Calculated properties

O at an interstitial site (Oᵢ) in c-BN (net charge +1, 1 unpaired e⁻, 1E20 defects/cc, free-carrier scattering omitted) was studied in HSE06 (partly with r²SCAN force constants) + T-matrix and Boltzmann transport (remark: the same calculation in r2SCAN missed its lab check on dopants that give free carriers; the defect's scattering is probably a little low; leaves out scattering by the defect's spin or reorientation; from a small supercell, whose images affect the defect strongly), where its defect contribution to the mean phonon scattering rate at 3 THz equals 0.12 ns⁻¹, its defect contribution to the mean phonon scattering rate at 4 THz equals 0.41 ns⁻¹, its defect contribution to the mean phonon scattering rate at 6 THz equals 2.7 ns⁻¹, its defect contribution to the mean phonon scattering rate at 8 THz equals 14 ns⁻¹, its defect contribution to the mean phonon scattering rate at 12 THz equals 130 ns⁻¹ and its defect contribution to the mean phonon scattering rate at 16 THz equals 120 ns⁻¹. The reaction Mo(CO)6 → Mo(CO)5* + CO on amorphous SiO2 with 4.1 Si-CH3 per nm² (1.45 nm² cell, gas at 10 Pa) was studied in transition-state theory on optB88-vdW//r²SCAN+rVV10 (remark: r2SCAN+rVV10 missed its lab check on sticking probabilities; may include the release of crowding strain; one patch of a glass that a learned potential made; the slab may have a lower form), where its Arrhenius activation energy at 250 °C, relative to the adsorbed state equals 1.28 eV, its lg(k/s⁻¹) for the reaction starting from the adsorbed state, 250 °C equals 1.4, its log10 of the reverse rate constant in s⁻¹ at 250 °C equals 9.1 and its log10 of the reactive sticking probability at 250 °C equals -9.6.